DFT results

[DFT-PBEsol] Ni7Co2Fe3 (Pmmm), Au atom occupying a Ni lattice site (AuNi) (site 4 of 4), doped with 14.3% gold (remark: doubtful): total magnetization of the cell = 15.12 Bohr magnetons
[DFT (LDA)] ferroelectric LiNbO3 (R3c), Ga substituting for Li, 1 in 8 (remark: doubtful: the moment doesn't fit the electron count, so bands are partly filled on this k-mesh): total magnetization of the cell = 0.536 Bohr magnetons, highest spin moment of any atom = 0.088 Bohr magnetons
[r²SCAN+rVV10] LuH2Br, neutral Br vacancy in a sheet, 32-atom cell: total magnetization of the cell = 1 Bohr magnetons, highest spin moment of any atom = 0.047 Bohr magnetons
[DFT-PBEsol] NiRb3F7 (P4/mbm), S atom occupying a F lattice site (SF) (6-fold site), 1 out of 28: total magnetization of the cell = 1 Bohr magnetons
[TASK] chalcopyrite AGSe, Ru atom occupying a Ga lattice site (RuGa), 1 out of 10: total magnetization of the cell = 1 Bohr magnetons, highest spin moment of any atom = 0.818 Bohr magnetons
[DFT (r2SCAN)] 2H-CuYO2 (P63/mmc), Ta atom occupying an Y lattice site (TaY), 1 out of 8 (remark: doubtful): total magnetization of the cell = 0.188 Bohr magnetons, highest spin moment of any atom = 0.376 Bohr magnetons
[LDA+U] ZnAg2ScF7 (Imm2), Cu atom occupying a Zn lattice site (CuZn), 1 out of 4: total magnetization of the cell = 1 Bohr magnetons, highest spin moment of any atom = 0.789 Bohr magnetons
[DFT (r2SCAN)] orthorhombic silicon diselenide, Ir atom occupying a Si lattice site (IrSi), 1 out of 12: total magnetization of the cell = 1 Bohr magnetons, highest spin moment of any atom = 0.433 Bohr magnetons
[optB88-vdW+U] BeZnTe2 (Pmc21), neutral Zn-on-Te antisite (site 1 of 2), 32-atom cell: total magnetization of the cell = 1.998 Bohr magnetons
[hybrid DFT (HSE06)] B6P3AsSb2 (Cm), Se substituting for Sb (site 2 of 2), 1 in 12 (remark: doubtful): total magnetization of the cell = 0.500 Bohr magnetons, highest spin moment of any atom = 0.130 Bohr magnetons
[mBEEF] Nb2SrBa3O9 (P-3m1), H atom occupying an O lattice site (HO) (6-fold site), 1 out of 18 (remark: doubtful): total magnetization of the cell = 1.003 Bohr magnetons
[DFT (LDA)] Al4GaInAs6 (P3m1), neutral As on the Ga site (AsGa), 48-atom simulation cell: total magnetization of the cell = 0.000 Bohr magnetons, highest spin moment of any atom = 0.000 Bohr magnetons
[DFT-PBEsol] InGa6N7 (R3), neutral N interstitial, 28-atom cell: total magnetization of the cell = 1 Bohr magnetons, highest spin moment of any atom = 0.197 Bohr magnetons
[DFT (r2SCAN)] CdCoC2O6 (R-3), neutral Cd-on-Co antisite, 40-atom cell: total magnetization of the cell = 9 Bohr magnetons, highest spin moment of any atom = 2.661 Bohr magnetons
[DFT (LDA)] arsenic(V) sulfide (C2/c), I atom occupying a S lattice site (IS) (site 2 of 3), 1 out of 20 (remark: doubtful): total magnetization of the cell = 0.403 Bohr magnetons, highest spin moment of any atom = 0.057 Bohr magnetons
[SCAN+rVV10] strontium yttrium oxide (Cmcm), Na atom occupying a Sr lattice site (NaSr), 1 out of 4: total magnetization of the cell = 0.999 Bohr magnetons, highest spin moment of any atom = 0.115 Bohr magnetons
[r²SCAN+rVV10] PbCoO6At (P312), neutral H interstitial defect (H_i), 27-atom simulation cell: total magnetization of the cell = 1 Bohr magnetons, highest spin moment of any atom = 0.696 Bohr magnetons
[r²SCAN+D3(BJ)] magnesium orthovanadate (Cmce), Na atom occupying a Mg lattice site (Na_Mg) (site 2 of 2), 1 out of 6: total magnetization of the cell = 1 Bohr magnetons, highest spin moment of any atom = 0.226 Bohr magnetons
[hybrid DFT (HSE06)] ordered InTe0.25Se0.375S0.375, neutral Se on the In site (SeIn) (site 7 of 8) in a sheet, 32-atom simulation cell: total magnetization of the cell = 1 Bohr magnetons, highest spin moment of any atom = 0.339 Bohr magnetons
[OFR2] RuLaBa2O6 (P-1), Cs atom occupying a Ba lattice site (CsBa), 1 out of 6 (remark: not the ground state): total magnetization of the cell = 8 Bohr magnetons, highest spin moment of any atom = 1.796 Bohr magnetons
[DFT-PBEsol] Be2BO3F (R-3c), Si atom occupying a B lattice site (SiB), 1 out of 6: total magnetization of the cell = 1 Bohr magnetons, highest spin moment of any atom = 0.133 Bohr magnetons
[PBEsol+SOC] Ni5Ba6O15 (R32), Fe atom occupying a Ni lattice site (FeNi) (site 3 of 3), 1 out of 5: total magnetization of the cell = 3.994 Bohr magnetons, highest spin moment of any atom = 1.659 Bohr magnetons, largest single-atom μ_orb (magnitude) = 0.260 Bohr magnetons
[HSEsol] V3SnO8 (P2), Bi substituting for V (site 2 of 3), 1 in 6: total magnetization of the cell = 4 Bohr magnetons, highest spin moment of any atom = 1.777 Bohr magnetons
[r²SCAN+D3(BJ)] Re2S3Te (P-1), Cl substituting for S (site 2 of 3), 1 in 18: total magnetization of the cell = 1 Bohr magnetons, highest spin moment of any atom = 0.548 Bohr magnetons